First-principles data

## amorphous multicomponent oxide with In, Ga and Zn cations in a mole ratio of 1:3:6, nearest metal to an H on metal at interstitial H (charge -1)
HSE06 on r²SCAN geometries results
remark: such values missed their lab check; a learned potential made the glass; some sites include a lasting rearrangement of the glass; most sites probably have a lower form
mean absolute ⁷¹Ga quadrupolar coupling constant C_Q over 8 sites where that atom is Ga: 19.7 MHz
lower end of the range of unsigned ⁷¹Ga quadrupole couplings C_Q at 8 such gallium sites: 13.2 MHz
greatest absolute value of e²qQ/h (C_Q) for ⁷¹Ga among 8 such sites occupied by gallium: 24.3 MHz
⁷¹Ga NMR C_Q magnitude spread (1σ, 8 sites where that atom is Ga): 4.4 MHz

## amorphous In-Ga-Zn oxide (In:Ga:Zn = 3:2:1), nearest metal to an H on metal at an O vacancy holding one H (charge +1)
LAK on r²SCAN geometries results
remark: such values missed their lab check; a learned potential made the glass; some sites include a lasting rearrangement of the glass
mean absolute ⁷¹Ga quadrupolar coupling constant C_Q over 13 sites where that atom is Ga: 17.3 MHz
lower end of the range of unsigned ⁷¹Ga quadrupole couplings C_Q at 13 such gallium sites: 9.1 MHz
greatest absolute value of e²qQ/h (C_Q) for ⁷¹Ga among 13 such sites occupied by gallium: 29.7 MHz
⁷¹Ga NMR C_Q magnitude spread (1σ, 13 sites where that atom is Ga): 6.6 MHz
mean ⁷¹Ga quadrupolar coupling strength C_Q (magnitude) over 7 sites bonded to 3 O and 1 H: 19.7 MHz
mean ⁷¹Ga quadrupolar coupling strength C_Q (magnitude) over 6 sites bonded to 4 O and 1 H: 14.6 MHz